Computed values

Compound, Space group, System, Functional, Remark, Result, observed
Mo2N, R-3m, at 2 GPa, HSE06, -, theoretical band-gap energy 0.00 eV, "Mo2N (phase not stated) at ambient pressure: band gap 0 eV (a metal, no gap)"
La2InGa3Al4, "Amm2, orthorhombic", uniaxially strained by +0.8% along [001], HSE06, -, theoretical band-gap energy 0.00 eV, -
CoNi2Si6, "P-3m1, trigonal", -, HSE06, doubtful: it includes the strain energy of another functional's geometry, ΔEf -0.39 eV per atom, -
K3Ca2F7, "I4/mmm, tetragonal", -, PBEsol, doubtful, mh* (harmonic average over directions) 5.590 mₑ, -